Computed values

transition-state theory on optB88-vdW//r2SCAN+rVV10 gives the reaction O-H* + TiCl4 → O-TiCl3* + HCl on a-Al₂O₃ slab with 7.2 surface OH per nm² (at a gas pressure of 10 Pa, in a 1.11 nm² simulation cell) (remark: r2SCAN+rVV10 missed its lab check on sticking probabilities; one patch of a glass that a learned potential made; other bonds change too; the slab has a lower form; with estimated vibrations) an Arrhenius activation energy at 250 °C, relative to the adsorbed state of 0.57 eV, a log10 of the rate constant from the adsorbed state in s⁻¹ at 250 °C of 6.6, a lg(k_rev/s⁻¹), T = 250 °C of 8.3 and a log10 of the reactive sticking coefficient at 250 °C of 0.0.
transition-state theory on r2SCAN+rVV10 predicts that the reaction [C4H9O3P]H* + Ru(EtCp)2 → [C4H9O3P]Ru(EtCp)* + EtCpH (Ru(EtCp)2 = bis(ethylcyclopentadienyl)ruthenium) at a full inhibitor layer of butylphosphonic acid (bound by BuPO3H2 → PC4H10O3* + ½ H2; 5.9 per nm²) on bare Mo(110) (1.54 nm² cell, gas at 10 Pa) (remark: not checked against measurements; a structure isn't fully relaxed; from a constrained structure, not a true saddle; with estimated vibrations) has an Arrhenius activation energy at 250 °C, relative to the adsorbed state of 8.05 eV, a log10 of the pre-exponential factor for the reaction from the adsorbed state in s⁻¹ at 250 °C of 12.9, a log10 of the rate constant from the adsorbed state in s⁻¹ at 250 °C of -64.6 and a log10 of the reactive sticking coefficient at 250 °C of -78.6.
transition-state theory on r2SCAN+rVV10 gives the reaction [C11H19O2]* + RuO4 → [C11H19O2]O2RuO2* at a full inhibitor layer of 2,2,6,6-tetramethyl-3,5-heptanedione (enol) (bound by Hthd + OH* → C11H19O2* + H2O; 1.4 per nm²) on a-SiO₂ slab with 4.1 surface OH per nm² (at a gas pressure of 10 Pa, in a 1.45 nm² simulation cell) (remark: not checked against measurements; one patch of a glass that a learned potential made; the reference layer relaxed to a lower form; the slab has a lower form; with estimated vibrations) an Arrhenius activation energy at 250 °C, relative to the adsorbed state of 0.60 eV, a log10 of the pre-exponential factor for the reaction from the adsorbed state in s⁻¹ at 250 °C of 11.7, a log10 of the rate constant from the adsorbed state in s⁻¹ at 250 °C of 5.9, a lg(k_rev/s⁻¹), T = 250 °C of -0.8 and a log10 of forward reaction events per site per second at 250 °C, disregarding the reverse reaction of -1.5.
transition-state theory on optB88-vdW//r2SCAN+rVV10 predicts that the reaction O-H* + HfCp(NMe2)3 → O-Hf(C5H5)(NMe2)2* + HNMe2 (HfCp(NMe2)3 = (cyclopentadienyl)tris(dimethylamido)hafnium) at a full inhibitor layer of aniline (bound by aniline + OH* → C6H6N* + H2O; 4.2 per nm²), less one molecule per cell, on a-HfO₂ slab with 6.7 surface OH per nm² (at a gas pressure of 10 Pa, in a 1.19 nm² simulation cell) (remark: not checked against measurements; a surface atom is drawn up, over an unknown barrier; an unconfirmed saddle; one patch of a glass that a learned potential made; with estimated vibrations) has an Arrhenius activation energy at 250 °C, relative to the adsorbed state of 1.35 eV, a log10 of the rate constant from the adsorbed state in s⁻¹ at 250 °C of -2.7, a lg(k_rev/s⁻¹), T = 250 °C of 12.0 and a log10 of the reactive sticking coefficient at 250 °C of -12.7.
transition-state theory on optB88-vdW//r2SCAN+rVV10 gives the reaction O-H* + HfCpCl3 → O-Hf(C5H5)Cl2* + HCl (HfCpCl3 = trichloro(cyclopentadienyl)hafnium) on TiN(111) terminated by a full O overlayer where the next N plane would sit, with one H per three O (at a gas pressure of 10 Pa, in a 0.93 nm² simulation cell) (remark: r2SCAN+rVV10 missed its lab check on sticking probabilities; a lower path may exist; other bonds change too) an Arrhenius activation energy at 250 °C, relative to the adsorbed state of 0.68 eV, a log10 of the rate constant from the adsorbed state in s⁻¹ at 250 °C of 5.2, a lg(k_rev/s⁻¹), T = 250 °C of 2.1 and a log10 of the reactive sticking coefficient at 250 °C of -3.9.
transition-state theory on rev-vdW-DF2//r2SCAN+rVV10 predicts that the reaction AlH3(NMe3) → AlH2(NMe3)* + H* (AlH3(NMe3) = trihydrido(trimethylamine)aluminium) on bare Ru(0001) (1.01 nm² cell, gas at 10 Pa) (remark: this method missed its lab check on sticking probabilities) has an Arrhenius activation energy at 250 °C, relative to the adsorbed state of 0.08 eV, a log10 of the rate constant from the adsorbed state in s⁻¹ at 250 °C of 12.9, a lg(k_rev/s⁻¹), T = 250 °C of 12.7 and a log10 of the reactive sticking coefficient at 250 °C of 0.0.
transition-state theory on r2SCAN+rVV10 predicts that the reaction [C2H5O]* + Hf(MeCp)2Me(OMe) → Me* + [C2H5O]Hf(MeCp)2(OMe) (Hf(MeCp)2Me(OMe) = methoxo(methyl)bis(methylcyclopentadienyl)hafnium) at a full inhibitor layer of ethanol (bound by EtOH → C2H5O* + ½ H2; 4.7 per nm²) on clean (111) surface of copper (at a gas pressure of 10 Pa, in a 1.48 nm² simulation cell) (remark: not checked against measurements; an unconfirmed saddle; with estimated vibrations) has an Arrhenius activation energy at 250 °C, relative to the adsorbed state of 1.25 eV, a log10 of the pre-exponential factor for the reaction from the adsorbed state in s⁻¹ at 250 °C of 12.7, a log10 of the rate constant from the adsorbed state in s⁻¹ at 250 °C of 0.7, a lg(k_rev/s⁻¹), T = 250 °C of -5.1 and a log10 of the reactive sticking coefficient at 250 °C of -13.0.
transition-state theory on optB88-vdW//r2SCAN+rVV10 gives the reaction Ru(dmbd)(CO)3 → Ru(dmbd)(CO)2* + CO* (Ru(dmbd)(CO)3 = tricarbonyl(2,3-dimethylbutadiene)ruthenium) on clean (001) surface of C54-type TiSi₂ (at a gas pressure of 10 Pa, in a 1.57 nm² simulation cell) (remark: r2SCAN+rVV10 missed its lab check on sticking probabilities; other bonds change too; the slab has a lower form) an Arrhenius activation energy at 250 °C, relative to the adsorbed state of 0.42 eV, a log10 of the rate constant from the adsorbed state in s⁻¹ at 250 °C of 8.3, a lg(k_rev/s⁻¹), T = 250 °C of 8.2 and a log10 of forward reaction events per site per second at 250 °C, disregarding the reverse reaction of 4.1.